Computed values

compound & system & theory & remark & result \\
\hline
short-circuited VN(111)/AlN(0001)/VN(111) capacitor with a wurtzite film and N-terminated electrodes & t$_{FE}$ = 8 cation layers, VN (rock salt) strained to the FE, abrupt interfaces, single domain & PBEsol on r2SCAN+rVV10 geometries & the same calculation in r2SCAN+rVV10 missed its lab check; the electrode is strained by up to 5.6%; an electrode reconstructed; includes any change in the interface's bonding & change in the electron barrier on polarization switching (pointing away from the electrode minus toward it) -0.47 eV \\
slab model of the monoclinic HfO$_2$ (011) surface (P21/c, free-standing, 8 cation layers) & H$_2$O uptake: 5 per 37 Å² per face & one-shot HSE06 on r2SCAN+rVV10 orbitals and geometries & this method missed its lab check; some molecules are loosely bound and turn easily; sensitive to the arrangement of H; the k-mesh can miss a band edge & ionisation energy (from the bulk band edge, mean of both faces) 6.19 eV \\